DFT results

With MACE-MPA-0 (machine-learned potential), we obtain for Ba₂ZrSnO₆ (space group #123) (at 8 GPa, started as Amm2) an enthalpy relative to the P4/mmm phase of 0.000 meV/atom.